With SevenNet-0 (machine-learned potential), we obtain for chromium monoantimonide (F-43m) (at 10 GPa) a ΔH relative to P63/mmc of 872.5 meV/atom.
With r²SCAN, we obtain for HfN (P-6m2) (at 5 GPa) (remark: doubtful: it includes the strain energy of another functional's geometry) a ΔH relative to P63/mmc of 398.4 meV/atom.
Calculations on gallium mononitride (Fmm2) (at 1.5 GPa) with rVV10 yield a ΔH relative to P63/mmc of -47.28 meV/atom.
With DFT-LDA, we obtain for disodium disulfide (P-62m) (at 6 GPa) a ΔH relative to P63/mmc of 24.89 meV/atom.
With GGA-PBE, we obtain for zinc blende copper monoxide (at 1 GPa) (remark: doubtful: it includes the strain energy of another functional's geometry) a ΔH relative to P63/mmc of -111.2 meV/atom.
With rev-vdW-DF2, we obtain for wurtzite GaP (P63mc) (at 1.5 GPa) a ΔH relative to P63/mmc of -495.9 meV/atom.
Calculations on SiO2 (P6222) (at 4 GPa) with non-SCC DFTB (tight binding) yield a ΔH relative to P63/mmc of -104.5 meV/atom.
Calculations on aluminum monophosphide (P-6m2) (at 2 GPa) with PET-OMat-S (machine-learned potential) (remark: doubtful: it includes the strain energy of another functional's geometry) yield a ΔH relative to P63/mmc of -139.7 meV/atom.